DFT (PBE) run on HfZrCN (R3m) (remark: doubtful: it includes the strain energy of another functional's geometry) finished: total energy with respect to the P2/m structure (form 1) = -2.810 meV atom⁻¹